W₂Ni₃Si (P6₃/mmc), Nb_{W} defect, 8.33% Nb | PBE | electronic density of states near the Fermi level (within about 0.4 eV): 0.976 states/eV per atom
L12 TiPd3 (Pm-3m), Zr substituting for Ti, 1 in 8 | PBE | electronic density of states near the Fermi level (within about 0.4 eV): 0.352 states/eV per atom